Simulation summary

At the DFT (r2SCAN) level, Nb11Ru [Immm] shows a near-Fermi-level density of states (DOS, window half-width ≈ 0.4 eV) of 1.077 states/eV per atom.
According to DFT (PBEsol), CsScMnI₆ [P312] (+1.5% equibiaxial strain in (0001)) has a net magnetic moment μ of 0.6 μ_B/atom.